hydroxylated α-Al₂O₃(0001) surface with 15.3 bridging OH groups per nm², Al atom (bonded to 3 O and Al of the surface) of the adsorbed product of the step O-H* + (O)2AlCl* → (O)3Al* + HCl (earlier: AlCl3 monomer binds at O-H and loses Cl as HCl, then the grafted group loses Cl as HCl to another O-H), surface coverage 0.73 nm⁻² by HSE06 ΔSCF on r2SCAN+rVV10 geometries (remark: not checked against measurements; the product may have lower forms) → Al 2p3/2 CLS relative to Al coordinated to 3 Cl in an isolated AlCl₃ molecule -5.27 eV